[rev-vdW-DF2] reaction Al(C2H5)(Cp)* → Al(C2H5)* + (Cp)* on Al-terminated RuAl(100) (remark: this method puts whole depositions too far uphill): ΔrE for separately adsorbed species = 0.33 eV
[scalar-relativistic MP2] an isolated pair of neutral Mn and Sr atoms, lowest electronic state found, relative to the separate atoms (remark: not checked against measurements): two-body interaction energy at 1.6 Å separation = 7.341 eV, two-body interaction energy at 2.8 Å separation = 1.262 eV, two-body interaction energy at 3 Å separation = 0.553 eV
[r²SCAN+rVV10] a 5-layer stack of WSe2 in AbA BcB CaC AcA BaB stacking, sites lettered from the bottom, anions in capitals (remark: not checked against measurements): theoretical band gap = 1.24 eV
[r²SCAN ΔSCF on r²SCAN+rVV10 geometries] Ir(111) with one fcc-bound O atom per four top-layer Ir atoms (2×2 periodicity), C atom (bonded to 3 F and C; one of 2 alike) of intact adsorbed hexafluoroacetylacetone (enol), adsorbed at an areal density of 0.98/nm² (remark: its lab check passed, but had no case like this; a bond of the surface opens): carbon 1s electron binding energy below the Fermi level after calibration against a single experimental peak = 291.46 eV
[r²SCAN + T-matrix and Boltzmann transport] wurtzite AlN (P63mc), K on Al's site, charge -2, no free-carrier scattering, averaged over directions (remark: this method missed its lab check on dopants that give free carriers; the defect's scattering is probably a little low): critical defect concentration for a 10% drop in κL at 300 K = 2.5e+18 per cm³, critical defect concentration for a 50% drop in κL at 300 K = 4.4e+19 per cm³
[ωB97M-V//ωB97X-D3(BJ)] the gas-phase dissociative electron attachment e⁻ + SnMe2(NH2)2 → SnMe2(NH2) + NH2⁻ (remark: not checked against measurements): thermochemical threshold Eth(0 K) = 2.55 eV
[HSE06] rutile GeO2 (P42/mnm), vacancy of Ge next to a vacancy of O, charge -1, spin 1/2, about Cs symmetry, nucleus: O with 3 Ge at 1.87 to 1.92 Å, 2.65 Å from the atom with the most spin, mean of 2 alike: a_iso(¹⁷O) = -3.94 MHz, ¹⁷O anisotropic HFCC A_aniso (A∥ = A_iso + 2A_aniso) = -3.68 MHz, ¹⁷O CQ = 7.65 MHz, nuclear quadrupole coupling asymmetry η = 0.13, Voronoi spin population of the atom = 0.018 electrons, net s-electron spin within the atom's projector augmented-wave sphere = 0.001 electrons
[r²SCAN+rVV10//rev-vdW-DF2] surface decomposition of SiCl2F* to SiClF* + Cl* on the Si termination of Mo3Si(110) (remark: the same calculation in rev-vdW-DF2 missed its lab check): reaction barrier measured from the adsorbed reactant = 0.45 eV
[ωB97M-V//ωB97X-D3(BJ)] e + ZrCl(NH2)2 → Cl + Zr(NH2)2+ + 2e (dissociative ionization, gas phase) (remark: not checked against measurements): thermochemical threshold Eth(0 K) = 11.45 eV
[r2SCAN] a-InGaZnO4 (low density, 5.53 g/cc), O atom (bonded to 1 In, 1 Ga and 1 Zn; 2.99 Å from the defect) at interstitial H (charge -1; as H on metal; nearest metals Zn at 1.7 Å, Zn at 1.7 Å, Ga at 3.3 Å, Zn at 3.5 Å and In at 3.7 Å) (remark: not checked against measurements; a learned potential made the glass; usually not the lowest form at this charge; without the cell's charged background, about 0.2 eV higher per unit of positive charge; with the core hole its sign may differ): O 1s BE shift (initial state only) vs. mean O BE of the defect-free film = -0.85 eV, initial-state O 1s core-level shift (CLS) from the same atom's binding energy in the pristine structure = -0.38 eV
[r2SCAN] amorphous 5:1:6 indium-gallium-zinc oxide, In atom (with a share of the trapped electrons; neighbours O at 2.06, 2.13, 2.25 and 2.27 Å; nearest metal Zn at 3.18 Å; 1.96 Å from the defect) at an O vacancy holding one H (charge -1; as H on metal; the missing O was bonded to 1 In, 1 Ga and 1 Zn; nearest metals In at 1.7 Å, In at 2.0 Å, In at 2.3 Å, Zn at 2.3 Å and Zn at 3.7 Å) (remark: not checked against measurements; a learned potential made the glass; the structure isn't a minimum in HSE06; metals trap two of the electrons, and in HSE06 such forms are almost never as stable as charge +1; without the cell's charged background, about 0.2 eV higher per unit of positive charge; with the core hole its sign may differ): In 1s BE shift (initial state only) vs. mean In BE of the defect-free film = 0.19 eV, initial-state In 1s core-level shift (CLS) from the same atom's binding energy in the pristine structure = 0.17 eV
[PBE0-D3(BJ)//ωB97X-D3(BJ)] gas-phase dissociative electron attachment e⁻ + SbEt3 → SbEt2 + C2H5⁻ (remark: not checked against measurements): thermochemical threshold Eth(0 K) = 2.68 eV
[optB88-vdW//rev-vdW-DF2] fragmentation of surface-bound Mo(NH3)Br4 into surface-bound MoBr4 and NH3 on the (001) face of beta-Mo2N terminated by molybdenum and nitrogen (remark: this method puts whole depositions too far uphill; the program warned about an electronic state): ΔrE for separately adsorbed species = -0.52 eV
[r²SCAN+rVV10] a free-standing (110) film of 2 cation layers cut from tetragonal (P42/nmc) HfO2, indexed on a 3.6 × 3.6 × 5.2 Å cell, in-plane lattice relaxed, with areas as cut, bare, held to its symmetry (remark: not checked against measurements; the film left that phase as it relaxed, and what it became depends on the search; the k-mesh can miss a band edge): average ionization potential of the two surfaces = 6.02 eV, electron affinity averaged over both surfaces = 3.53 eV, theoretical band gap (counting any surface states) = 2.49 eV
[ωB97M-V//r²SCAN+rVV10] sixfold-coordinated site on GaF3(01-12), reaction Ga(CH3)* + F* + Al(CH3)3(g) → Ga(CH3)2* + AlF(CH3)2(g) at a top Ga atom (originally bonded to 6 F), lateral cell area of 2.01 nm² (remark: not checked against measurements; a state may be metastable): reaction energy of the ligand's uptake = -0.29 eV
[r2SCAN] amorphous 1:1:4 indium-gallium-zinc oxide, O atom (bonded to 1 In, 1 Ga and 2 Zn; 3.44 Å from the defect) at an O vacancy (charge +2; the missing O was bonded to 2 Ga and 1 Zn; nearest metals Zn at 2.6 Å, Ga at 3.0 Å, Zn at 3.1 Å, Ga at 3.1 Å and In at 3.1 Å) (remark: such values missed their lab check; a learned potential made the glass; includes a lasting rearrangement of the glass): ¹⁷O C_Q = 3.75 MHz, asymmetry parameter of the nuclear quadrupole interaction = 0.41